Computed values

Within HSE06+SOC, SrBiS2F [P4/nmm, tetragonal] is found to have a undoped conductivity over relaxation time (300 K) of 1.4e-05 ×10¹⁸ per Ω m s.
filled skutterudite YbCo4P12 was studied in r²SCAN, where its Curie temperature equals 47 K, its mean field temperature equals 54 K, its Curie Weiss temperature equals 54 K and its magnon bandwidth equals 163 meV.
Within r²SCAN, Ba5Sb [P4/mmm, tetragonal] is found to have a cohesive energy of 2.59 eV/atom, a states at Fermi level of 0.51 per eV per atom, an unenhanced Sommerfeld coefficient of 7.26 mJ/(mol K²), a density of 3.80 g/cm³ and a states at Fermi level with spin-orbit coupling of 0.51 per eV per atom.
the NbAs2(20-1) (C2/m)/GeSb2Te4(0001) (R-3m) interface was studied in r2SCAN+rVV10 with HSE06 band edges (remark: this method failed a lab check: a barrier's change between two metals on one substrate), where its electron barrier equals 0.08 eV and its hole barrier equals 0.04 eV.